amorphous InGaZnO4, Zn atom (neighbours O at 1.92, 1.94, 2.01 and 2.04 Å; nearest metal Ga at 3.24 Å; 2.35 Å from the defect) at an O vacancy (charge +2; the missing O was bonded to 1 In, 1 Ga and 2 Zn; nearest metals Zn at 2.2 Å, Zn at 2.4 Å, In at 2.4 Å, Ga at 3.0 Å and In at 3.6 Å) by HSE06 ΔSCF on r2SCAN geometries (remark: not checked against measurements; a learned potential made the glass; includes a lasting rearrangement of the glass; without the cell's charged background, about 0.2 eV higher per unit of positive charge) => ΔBE(Zn 2p) relative to the Zn mean in the defect-free film -0.36 eV